Simulation summary

When SnNi$_{3}$ [Pmmn] (cell chosen so that a < b) is calculated with r²SCAN+SOC (remark: not checked against measurements), the ballistic conductance per area (across the (111) plane) is 0.745 ×10¹⁵ S/m² and the ballistic conductance per area (mean over all planes) is 0.731 ×10¹⁵ S/m².
When the reaction O-[C4H12NSi]* + Ru(EtCp)(dmpd) → O-Ru(EtCp)* + [C4H12NSi]dmpd (Ru(EtCp)(dmpd) = (2,4-dimethylpentadienyl)(ethylcyclopentadienyl)ruthenium) at a full inhibitor layer of bis(dimethylamino)dimethylsilane (bound by SiMe2(NMe2)2 + H* → SiC4H12N* + C2H7N; 0.7 per nm²) on methylated amorphous SiO2 (a model of SiOCH), with 2.8 Si-CH3 and 1.4 OH per nm² (1.45 nm² cell, gas at 10 Pa) is calculated with transition-state theory on ωB97M-V//r²SCAN+rVV10 (remark: not checked against measurements; a higher saddle may lie on the way; one patch of a glass that a learned potential made; the slab may have a lower form; with estimated vibrations), the log10 of the net rate per site in s⁻¹, ignoring competing reactions (150 °C) is -32.8, the log10 of the net rate per site in s⁻¹, ignoring competing reactions (250 °C) is -26.8 and the log10 of the net rate per site in s⁻¹, ignoring competing reactions (350 °C) is -22.7.
When SiMe2(NMe2)2 adsorbed on hydroxylated monoclinic ZrO2(-111), with 4.5 bridging OH per nm² (coverage 0.75 × 10¹⁴ cm⁻², molecular state) is calculated with ωB97M-V//r²SCAN+rVV10 (remark: not checked against measurements; a bond of the surface opens), the adsorption energy (negative if bound) is -1.53 eV.
We ran HISS + transition-state theory with r²SCAN prefactors on an O vacancy in amorphous In-Ga-Zn oxide (In:Ga:Zn = 4:1:1) (174-atom sample no. 6) (remark: a learned potential made the glass; not checked against measurements) and found that its activation energy of the defect's diffusivity (charge +2, 100 to 400 °C) is 1.53 eV and its log10 of the diffusivity's Arrhenius prefactor in cm²/s (charge +2, 100 to 400 °C) is 0.0.
When the dissociation of adsorbed MoF$_{6}$ into adsorbed MoF$_{5}$ and F on NH-precovered Mo(110) (10.7 NH per nm²) (A = 1.12 nm²) is calculated with harmonic transition-state theory on optB88-vdW//rev-vdW-DF2 (remark: the same calculation in rev-vdW-DF2 missed its lab check on clean surfaces' barriers; DFT didn't follow the whole path; may be too fast, as any rise to the separated fragments isn't counted), the log10 of the forward rate constant in s⁻¹ (200 °C) is 1.6, the log10 of the forward rate constant in s⁻¹ (300 °C) is 3.2 and the log10 of the forward rate constant in s⁻¹ (400 °C) is 4.3.
We ran r²SCAN+rVV10 on tetragonal (P42/nmc) ZrO2 with Sr on 9.38% of the cation sites and compensating vacancies on 4.69% of the O sites (stress-free, one quasi-random Zr29Sr3O61 cell) (remark: not checked against measurements; the tetragonal cell is distorted, and is tetragonal only on average; the cell is held, and may deform if free; nearer to cubic than to tetragonal) and found that its mean optical permittivity is 4.90.
We ran RPBE on PBEsol geometries on Si on Ta's site at the 1/2⟨111⟩ edge dislocation in Ta [Im-3m] (Burgers vector 1/2⟨111⟩, line along ⟨112⟩, glide plane (110), one defect per 8.0 Å of line) (remark: the same calculation in r2SCAN missed its lab check) and found that its binding energy to the dislocation (positive if they attract) is 1.00 eV.
When the gas-phase reaction MoF2Cl3 → MoFCl3 + F is calculated with ωB97M(2)//PBE0-D3(BJ), the bond dissociation enthalpy at 298 K is 346.6 kJ/mol.
When cubic BiAuCa (geometry optimized at the r²SCAN level) is calculated with r²SCAN+SOC + Boltzmann transport with a constant relaxation time (remark: the same calculation in r2SCAN missed its lab check on Hall coefficients for a constant mean free path; without dispersion, so weakly bound layers or chains may lie too far apart), the ordinary weak-field Hall coefficient at 295 K (negative if electron-like) is -77.8 ×10⁻¹⁰ m³/C.
We ran r²SCAN ΔSCF on HSE06 geometries on a Si atom (bonded to 3 O at 1.61 to 1.64 Å and 1 Si at 2.38 Å; 1.1 Å from the defect's centre; 4.1 Å into the amorphous SiO2 from the interface) at an O vacancy (charge 0; 4.7 Å into the amorphous SiO2 from the interface) in a stack of SiO$_{2}$/Si(110) interface (remark: atoms' shifts narrowly missed their lab check; one small model of the interface; the frozen core made Si's shifts 12% too large in test molecules; includes this model's interface dipole) and found that its core-level Si 2p binding-energy shift (relative to the mean line inside the Si without the defect) is 3.13 eV.
We ran detailed balance with unit sticking on RPBE//rev-vdW-DF2 on Rh(111) with adsorbed Al(CH$_{3}$)$_{2}$Cl (remark: the same calculation in rev-vdW-DF2 missed its lab check on binding energies; some starts fell apart, so it may be short-lived) and found that its log10 of the desorption rate constant in s⁻¹ (200 °C) is 11.6, its log10 of the desorption rate constant in s⁻¹ (300 °C) is 12.6 and its log10 of the desorption rate constant in s⁻¹ (400 °C) is 13.4.
When the surface reaction CHNH$_{2}$_ads → NH$_{2}$_ads + CH_ads over Ru(10-15) is calculated with optB88-vdW//rev-vdW-DF2 (remark: not checked against measurements), the reaction energy (each species adsorbed separately) is -1.14 eV.